How well do first-principles methods describe XeF4 (P21/c)?

Formation energy
- calculated, r2SCAN+rVV10: -0.769 eV/atom
- calculated, r2SCAN+D4: -0.727 eV/atom
- experiment: -261.5 kJ/mol, or -0.5421 eV/atom (formation enthalpy, solid, 298 K)
- experiment: -62.5 kcal/mol, or -0.542 eV/atom (formation enthalpy, solid, single crystal, 298 K)
- experiment: -251 kJ/mol, or -0.52 eV/atom (formation enthalpy, monoclinic)
- experiment: -267.1 kJ/mol, or -0.5537 eV/atom (formation enthalpy, solid, 298.15 K)

Debye temperature
- calculated, r2SCAN+rVV10: 185 K
- experiment: 122 K (solid, stated as somewhat uncertain)

Density
- calculated, r2SCAN+rVV10: 4.4 g/cm³
- calculated, r2SCAN+D4: 4.23 g/cm³
- experiment: 4.04 g/cm³ (monoclinic, X-ray diffraction)
- experiment: 4 g/cm³ (solid)